DFT results

## Al on Ga's site near the interface of amorphous Al2O3 on amorphous InGa3Zn2O8, 1.1 Å into the amorphous InGa3Zn2O8 from interface 1, at a site bonded to 4 O
HISS results
remark: one site in one model; shallow levels aren't counted; includes a wider rearrangement of the stack
stable charge across the gap of amorphous InGa3Zn2O8: 0.00 e

## Sn on Ga's site with added H near the interface of amorphous HfO2 on amorphous InGa3Zn2O8, 1.2 Å into the amorphous InGa3Zn2O8 from interface 1
HSE06 results
remark: one site in one model; shallow levels aren't counted; includes a wider rearrangement of the stack
stable charge across the gap of amorphous InGa3Zn2O8: 2 e